{"compound": "oxygen vacancy with incorporated nitrogen near the interface between amorphous HfO2 and the amorphous InGaZn4O7 beneath it", "system": "0.2 Å into the amorphous HfO2 from interface 1", "method": "r²SCAN", "remark": "one site in one model; includes a wider rearrangement of the stack; the same calculation in HSE06 missed its lab check", "+4/+2 CTL referenced to the VBM of amorphous InGaZn4O7 [eV]": 0.84}